First-principles data

DFT-r2SCAN predicts that the La-Ni-Sn compound La4Ni3Sn8 (Pmm2, #25) has a Sn 5s orbital occupancy per atom of 1.4, a tin 5s band centre (filled states only, Fermi level at zero) of -7.50 eV, a Sn 5p orbital occupancy per atom of 2.7 and a tin 5p band centre (filled states only, Fermi level at zero) of -2.62 eV. DFT-r2SCAN predicts that lanthanum palladium platinum antimonide (La2Pd3PtSb4) (P-4m2, #115) has a density ρ of 9.24 g/cm3.